Calculated properties

| Compound | Space group | System | measured | Functional | Remark | Result |
|---|---|---|---|---|---|---|
| theta-aluminium oxide | - | - | band gap 7.4 eV (θ) | HSE06@PBE | - | calculated energy band gap 6.2 eV |
| TaVS4 | No. 187 | antimony substituting for tantalum, 1/4 substitution | - | DFT-LDA | doubtful: it includes the strain energy of another functional's geometry | ΔE_sub 5.1 eV |